Compound; Symmetry; System; Functional; Remark; Result
Sc3RuPd2; P4/mmm; -; PBEsol; -; formation energy -0.82 eV per atom
Hf₃PtS₈; -; neutral S vacancy defect (site 4 of 4) in a sheet, 36-atom cell, chemical potentials of the pure elements; LDA; doubtful: it includes the strain energy of another functional's geometry; formation energy 2.31 eV
Al₃Ge₂MnY₃; P-62m; -; r²SCAN; doubtful; "elastic constant C44 92.03 GPa; highest zone-centre vibration of the computed cell 305.2 cm⁻¹; orbital moment of the most magnetic element 0.007 μB; Poisson's ratio (Hill average) 0.187; longitudinal speed of sound in a polycrystal 5.815 km/s; transverse speed of sound in a polycrystal 3.609 km/s"
Au₅InPd₆(001) slab; Immm; slab thickness = 12.5 Å; PET-OMat-S (machine-learned potential); -; surface energy 1.13 J/m²
LaIr2GeP; P4/nmm; (100) surface, 4.1 Å film; PBEsol; doubtful; density of states within about 0.2 eV of the Fermi level 0.692 states/eV per atom
CaGe₂Rh₂; P4/nmm; neutral Rh vacancy defect (4-fold site), 30-atom host supercell; AM05; -; density of states within about 0.4 eV of the Fermi level 0.483 states/eV per atom
GdO₂Rb; R-3m; -; HSE06; -; "calculated widest gap near the Fermi level 4.610 eV; calculated gap between filled and empty levels 4.610 eV; largest spin moment on one atom 6.944 μB"
Mg3Pd2In; P4/mmm; -; HSE06; doubtful: it includes the strain energy of another functional's geometry; formation energy -0.64 eV per atom
C₃Hf₂Ti; P-3m1; neutral Hf vacancy defect (site 2 of 2), 48-atom host supercell; HSE06; -; density of states within about 0.4 eV of the Fermi level 0.197 states/eV per atom
CHf₂Se(11-20) slab; P6₃/mmc; slab thickness = 5.1 Å; HSEsol; doubtful; density of states within about 0.2 eV of the Fermi level 0.438 states/eV per atom
Ca5Ag; P4/mmm; -; PBEsol; -; bulk modulus 22 GPa
CoGeV(010) slab; Pnma; slab thickness = 5.5 Å; r2SCAN+rVV10; doubtful; net magnetic moment 0.70 μB per atom